First-principles data

According to HSE06 hybrid DFT, a neutral missing S atom (site 1 of 7) in CdZn<sub>7</sub>S<sub>7</sub>Se (Pm, no. 6) (supercell size: 32 atoms, reference: pure elements) has an energy of formation of 4.07 eV.